We ran r2SCAN + Boltzmann transport with a constant relaxation time on Hf₃Te₂ [I4/mmm] (r2SCAN-relaxed structure) (remark: this method missed its lab check on Hall coefficients for a constant mean free path; without dispersion, so weakly bound layers or chains may lie too far apart; so anisotropic that a polycrystal's value can lie far from the mean) and found that its ordinary low-field Hall coefficient RH for B ∥ a at 295 K (negative for electrons) is 6.23 ×10⁻¹⁰ m³/C, its ordinary weak-field Hall coefficient at 295 K with the field along the c axis (negative for electron-like carriers) is -3.88 ×10⁻¹⁰ m³/C and its direction-averaged ordinary low-field Hall coefficient RH at 295 K (negative for electrons) is 2.86 ×10⁻¹⁰ m³/C.
When HfPdGe [P2₁/m] (at the r2SCAN equilibrium geometry, lattice constants ordered b < a < c) is calculated with PBEsol + Boltzmann transport with a constant mean free path (remark: the same calculation in r2SCAN missed its lab check; so anisotropic that a polycrystal's value can lie far from the mean), the direction-averaged ordinary low-field Hall coefficient RH at 295 K (negative for electrons) is 8.15 ×10⁻¹⁰ m³/C.
We ran LAK + Boltzmann transport with a constant relaxation time on PdBi [P6₃/mmc] (r2SCAN-relaxed structure) (remark: the same calculation in r2SCAN missed its lab check on Hall coefficients for a constant mean free path) and found that its ordinary low-field Hall coefficient RH for B ∥ a at 295 K (negative for electrons) is -0.898 ×10⁻¹⁰ m³/C, its ordinary weak-field Hall coefficient at 295 K with the field along the c axis (negative for electron-like carriers) is -1.62 ×10⁻¹⁰ m³/C and its direction-averaged ordinary low-field Hall coefficient RH at 295 K (negative for electrons) is -1.14 ×10⁻¹⁰ m³/C.
When LuRh₄B₄ [P4₂/nmc] (r2SCAN-relaxed structure) is calculated with PBEsol + Boltzmann transport with a constant mean free path (remark: the same calculation in r2SCAN missed its lab check), the ordinary low-field Hall coefficient RH for B ∥ a at 295 K (negative for electrons) is -0.723 ×10⁻¹⁰ m³/C, the ordinary weak-field Hall coefficient at 295 K with the field along the c axis (negative for electron-like carriers) is -1.98 ×10⁻¹⁰ m³/C and the direction-averaged ordinary low-field Hall coefficient RH at 295 K (negative for electrons) is -1.14 ×10⁻¹⁰ m³/C.